Calculated properties

Crystal & Symmetry & System & Method & Remark & Result & measured \\
\hline
AlLiRbCsH$_6$ & P3m1 & - & HSE06 & - & calculated band gap E$_{g}$ 3.62 eV & - \\
rhombohedral BaCuGaZn & R3m & - & HSE06 & - & formation energy per atom -0.27 eV/atom & - \\
monoclinic CdMgO$_{7}$V$_{2}$ & C2 & - & PBEsol & doubtful & hole effective mass (harmonic mean over directions) 2.448 m_0 & - \\
A15 SiV$_{3}$ & - & -3% uniaxial strain along [110] & PET-MAD-S 1.6 (machine-learned potential) & without LO-TO splitting & highest phonon wavenumber at q = 0 (without LO–TO splitting) 382 1/cm & - \\
monoclinic C$_{3}$GeSi$_{2}$ & Cm & -1% biaxial strain in the (001) plane & LDA & - & calculated band gap E$_{g}$ 0.18 eV & - \\
Hf6Ag5Au & Cmm2 & - & HSE06 & - & density of states N(E) averaged over approximately E$_{F}$ ± 0.4 eV 0.415 states/eV per atom & - \\
tetragonal CsRb$_{2}$Se$_{4}$Ta & I$\bar{4}$2m & on the lattice of CsRb2TaPo4 & PBEsol & without LO-TO splitting & highest phonon wavenumber at q = 0 (without LO–TO splitting) 262 1/cm & - \\
Lu2VAsO8 & I-4m2 & - & SevenNet-l3i5 (machine-learned potential) & - & elastic modulus C$_{44}$ 53.82 GPa; maximum zone-centre vibrational frequency of the computational cell 860.3 1/cm; Poisson's ratio (Voigt–Reuss–Hill average) 0.321; polycrystalline longitudinal sound velocity 5.717 km s⁻¹; speed of sound (shear waves, polycrystal) 2.936 km s⁻¹; θ$_{D}$^el 416.7 K & - \\
tetragonal C$_{4}$CaHgN$_{4}$S$_{4}$ & I$\bar{4}$ & - & r²SCAN+SOC & - & electron band mass 1.76 m_0 & - \\
Ti2InN & P63/mmc & - & r2SCAN & - & cell volume per atom 14.3 A^3/atom & - \\
BaO2 & Cmcm & -1.2% uniaxial strain along [010] & SevenNet-l3i5 (machine-learned potential) & - & energy relative to the unstrained structure 0.079 meV atom⁻¹; applied uniaxial stress (σ > 0 for tension) -0.094 GPa & - \\
GaAl2N2As & P21 & - & HSE06+BSE & - & index of refraction at 589 nm (excitons included) 2.916 & - \\
Hf3ZrCN3 & Pmm2 & - & HSE06 & doubtful: the k-mesh, or the interpolation on it, may be too coarse & density of states N(E) averaged over approximately E$_{F}$ ± 0.2 eV 0.240 states/eV per atom & - \\
orthorhombic MgO$_{4}$W & Cmcm & - & LDA & doubtful: it includes the strain energy of another functional's geometry & formation energy per atom -2.68 eV/atom & MgO4W (monoclinic, P2/c): formation enthalpy = -1535 kJ/mol (298 K) \\
triclinic AgAsF$_{12}$Sb & P1 & - & HSE06+D3(BJ) & - & calculated band gap E$_{g}$ 0.00 eV & - \\
tetragonal Hf$_{3}$Rh$_{2}$Zr & P4/mmm & on the lattice of Hf3TaRh2 & r2SCAN & - & ρ × λ parallel to the c axis 24.89 10⁻¹⁶ Ω m² & - \\
hexagonal C$_{2}$GaNb$_{4}$P & P$\bar{6}$m2 & - & TM & - & cell volume per atom 13.9 A^3/atom & - \\
tetragonal HgNaS$_{4}$Sb & I$\bar{4}$ & - & PBEsol & - & formation energy per atom -0.33 eV/atom & - \\
monoclinic CsF$_{5}$Rb$_{4}$ & C2/m & - & PET-MAD-S 1.6+D3(BJ) (machine-learned potential) & - & bulk elastic modulus 31 GPa & - \\
tetragonal B$_{3}$InN$_{4}$ & P$\bar{4}$m2 & - & PBEsol & doubtful & electron band mass 0.55 m_0 & - \\
tetragonal GeTi$_{2}$ & I4/mcm & on the lattice of Hf2Ge & PBEsol & - & lowest ω$_{opt}$(Γ) (< 0 if imaginary) 86.86 1/cm & - \\
LaAuCuGa & R3m & - & vdW-DF-cx & - & calculated band gap E$_{g}$ 0.00 eV & - \\
rhombohedral Si$_{3}$Sn & R3m & +1.6% biaxial strain in the (0001) plane, other dimensions held & B1WC & - & calculated band gap E$_{g}$ 0.94 eV & - \\
monoclinic AlLiO$_{8}$Se$_{2}$ & C2/m & - & r2SCAN & - & static relative permittivity 9.0 & - \\
orthorhombic AgAl$_{2}$Cu$_{2}$Pt$_{3}$ & Fmmm & - & HSE06 & - & speed of sound (shear waves, polycrystal) 2.373 km s⁻¹; θ$_{D}$^el 327.7 K & - \\
orthorhombic BrF$_{4}$I$_{3}$Rb$_{4}$ & Amm2 & - & AM05 & doubtful: it includes the strain energy of another functional's geometry & formation energy referenced to the I4/mmm phases of RbBrF and RbIF -5.514 meV atom⁻¹ & - \\
trigonal Pt$_{3}$SSe$_{4}$Te & P3m1 & - & LDA & - & density of states N(E) averaged over approximately E$_{F}$ ± 0.2 eV 0.267 states/eV per atom & - \\
In5N2PAs2 & R3m & - & r2SCAN & - & cell volume per atom 22.3 A^3/atom & - \\
orthorhombic Al$_{2}$AsIn$_{2}$N$_{2}$P & Pmm2 & +2% biaxial strain in the (100) plane & TM & - & cell volume per atom 17.9 A^3/atom & - \\
tetragonal Bi$_{4}$CdHgSiSn & I$\bar{4}$ & - & PBEsol & - & density of states N(E) averaged over approximately E$_{F}$ ± 0.4 eV 0.191 states/eV per atom; maximum zone-centre vibrational frequency of the computational cell 278.7 1/cm; formation energy referenced to the I$\bar{4}$ phases of Hg$_{2}$SnSiBi$_{4}$ and Cd$_{2}$SnSiBi$_{4}$ 1.067 meV atom⁻¹ & - \\
orthorhombic AgIr$_{2}$Sc$_{3}$ & Cmmm & on the lattice of Sc3Ir2Cu & HSE12 & - & calculated band gap E$_{g}$ 0.00 eV & - \\
TiMnPt2 & I4/mmm & - & SevenNet-l3i5 (machine-learned potential) & - & formation energy per atom -0.76 eV/atom & - \\